First-principles data

Task: estimate the r²SCAN+U result for cubic BaCu$_{3}$Rh$_{4}$O$_{12}$ (Im-3).
Answer: absorption cross section per unit volume of a small sphere in water from 400 to 700 nm 13 μm²/μm³ and absorption cross section per unit volume of a small sphere in water from 700 to 1350 nm 5.6 μm²/μm³

Q: What does r²SCAN give for tetragonal Mg$_{2}$Au$_{2}$Al (P4/mbm)?
A: The absorption cross section per unit volume of a small sphere in water from 400 to 700 nm is 11 μm²/μm³ and the absorption cross section per unit volume of a small sphere in water from 700 to 1350 nm is 1.3 μm²/μm³.